Q: What does r2SCAN+rVV10 give for oxygen in an interstitial position (O_i) in As2Se3 (#12)?
A: The Q_Bader(O), q = 0 is -1.09 e and the Q_Bader(O), q = -2 is -1.19 e.